First-principles data

Calculations on a (1 1 0) slab of tetragonal Ca4 In5 Y1 (P4/mmm) (10.7 Å thin film) with PBEsol (remark: doubtful) yield a DOS within ~0.2 eV of E<sub>F</sub> of 0.698 states/eV per atom. With PBEsol, we obtain for a (100) film of In1 Ni2 Sc2 (about 7 Å thick, orientation given in the ordered crystal's axes, with palladium in place of the outermost nickel) a DOS within ~0.2 eV of E<sub>F</sub> of 0.703 states/eV per atom. With r2SCAN, we obtain for a (1 1 0) slab of tetragonal Hf4 Mg1 Zn5 (P4/mmm) (9.1 Å thin film) a DOS within ~0.2 eV of E<sub>F</sub> of 0.701 states/eV per atom. Calculations on a (1 0 0) slab of monoclinic C5 Ta2 Zr3 (C2/m) (9.3 Å thin film) with HSE06 yield a DOS within ~0.2 eV of E<sub>F</sub> of 0.339 states/eV per atom. With r2SCAN, we obtain for a (0 1 0) slab of monoclinic Au6 Mg2 Pd1 (C2/m) (5.9 Å thin film) a DOS within ~0.2 eV of E<sub>F</sub> of 0.385 states/eV per atom. Calculations on a (1 1 0) slab of tetragonal Hf1 N5 Ti2 V2 (I4/mmm) (8.5 Å thin film) with r2SCAN yield a DOS within ~0.2 eV of E<sub>F</sub> of 0.516 states/eV per atom. Calculations on orthorhombic In1 Pd2 Rh1 Sn2 Y3 (Amm2) with SOGGA yield a DOS within ~0.2 eV of E<sub>F</sub> of 0.557 states/eV per atom. Calculations on a (11-20) slab of rhombohedral Ag3 Mg4 Sn1 (R-3m) (7.1 Å thin film) with HSE06 yield a DOS within ~0.2 eV of E<sub>F</sub> of 0.251 states/eV per atom. With PBEsol, we obtain for a (1 1 0) slab of monoclinic Ge2 Mo2 Si8 W3 (C2/m) (7.8 Å thin film) a DOS within ~0.2 eV of E<sub>F</sub> of 0.463 states/eV per atom. Calculations on a (0 1 0) slab of orthorhombic S1 Sc5 Se4 (Immm) (8.0 Å thin film) with HSE12s yield a DOS within ~0.2 eV of E<sub>F</sub> of 0.455 states/eV per atom. With HSE06, we obtain for a (0 0 1) slab of tetragonal C1 N2 Ti6 (P4<sub>2</sub>/mnm) (18.2 Å thin film) a DOS within ~0.2 eV of E<sub>F</sub> of 0.458 states/eV per atom. Calculations on the (100) surface of ZrTiPd (P4/nmm) (7.9 Å film) with BEEF-vdW (remark: doubtful: the average over energy may be far from the value at the Fermi level itself, and can even change the other way) yield a DOS within ~0.2 eV of E<sub>F</sub> of 1.190 states/eV per atom. With HSE06, we obtain for a (0 0 1) slab of tetragonal Ba2 Cu1 O4 (I4/mmm) (19.1 Å thin film) a DOS within ~0.2 eV of E<sub>F</sub> of 0.123 states/eV per atom. Calculations on a (1 0 0) slab of tetragonal Si2 Ta1 Zr2 (P4/mbm) (10.2 Å thin film) with r2SCAN yield a DOS within ~0.2 eV of E<sub>F</sub> of 0.803 states/eV per atom. Calculations on YAu3 (Pmmn) with MVS yield a DOS within ~0.2 eV of E<sub>F</sub> of 0.321 states/eV per atom. With OFR2, we obtain for a (0 1 0) slab of orthorhombic Rh5 Si3 (Pbam) (15.2 Å thin film) a DOS within ~0.2 eV of E<sub>F</sub> of 0.574 states/eV per atom. Calculations on a (1 0 1) slab of tetragonal Co1 Pt1 Zr4 (P4/mcc) (6.2 Å thin film) with LDA yield a DOS within ~0.2 eV of E<sub>F</sub> of 1.176 states/eV per atom. With r2SCAN+SOC, we obtain for the (100) surface of LaAu2GaSn (P4/nmm) (4.5 Å film) a DOS within ~0.2 eV of E<sub>F</sub> of 0.628 states/eV per atom. With r2SCAN+SOC, we obtain for a (1 1 0) slab of tetragonal Nb2 Ru3 Ti1 (P4/mmm) (10.7 Å thin film) a DOS within ~0.2 eV of E<sub>F</sub> of 0.802 states/eV per atom. With HSE06, we obtain for a (11-20) slab of hexagonal Al2 Hf1 Pd4 Ti1 (P-6m2) (6.3 Å thin film) a DOS within ~0.2 eV of E<sub>F</sub> of 0.637 states/eV per atom. With PBEsol, we obtain for a (11-20) slab of rhombohedral As3 In4 P1 (R-3m) (4.0 Å thin film) a DOS within ~0.2 eV of E<sub>F</sub> of 0.386 states/eV per atom. Calculations on the (110) surface of ZrNb4Mn5 (P4/mmm) (4.3 Å film) with PBEsol (remark: doubtful) yield a DOS within ~0.2 eV of E<sub>F</sub> of 1.421 states/eV per atom. Calculations on a (1 0 0) slab of tetragonal Al2 Fe1 Mn1 (I-4m2) (7.2 Å thin film) with PBEsol yield a DOS within ~0.2 eV of E<sub>F</sub> of 0.636 states/eV per atom, a near-E<sub>F</sub> spin polarization of -31.53 % and a largest local spin magnetic moment μ<sub>spin</sub> of 3.462 μ_B. With r2SCAN, we obtain for hexagonal Cu3 Ti1 (P6<sub>3</sub>/mmc) a DOS within ~0.2 eV of E<sub>F</sub> of 0.922 states/eV per atom.